DFT results

[evGW0@r2SCAN] Al₂In₂Te₅S (#8): calculated Eg = 1.21 eV
[r2SCAN] Ba₂Pd₄As₃Bi (#21): electronic density of states near the Fermi level (within about 0.4 eV) = 0.534 states/eV per atom
[r2SCAN] SnPdLu (#157), Sc dopant on a Lu site (Sc_Lu), 1 in 9: substitution energy = 0.19 eV
[PBEsol] CdZn2S2Se (R3m), (11-20) surface, 3.9 Å film: surface formation energy = 0.29 J/m^2
[PBEsol] Rh₃Cr (#187): electronic density of states near the Fermi level (within about 0.2 eV) = 1.154 states/eV per atom, mean carrier speed at the Fermi energy = 3.430 10⁵ m/s
[LDA] AlSc₂Y₂N₅ (#12), (100) face, 18.8 Å film: electron affinity = 3.11 eV
[r2SCAN+SOC] Ir₄Y₂Ge₃Si (#115), neutral Ir vacancy (V_Ir) (site 3 of 3), 30-atom cell: electronic density of states near the Fermi level (within about 0.4 eV) = 0.396 states/eV per atom
[HSE06+D3(BJ)] Ga₂In₂Se₃Te (#6), neutral Ga vacancy (V_Ga) (site 4 of 4), 32-atom cell, from the pure elements (remark: doubtful: it includes the strain energy of another functional's geometry): E_f = 2.32 eV